Calculated properties

Formula & Space group & Case & Theory & Enthalpy difference with respect to the zincblende (ZB) structure [meV atom⁻¹] \\
\hline
SnGe & P63/mmc & at 4.5 GPa & GGA-PBE & 24.85 \\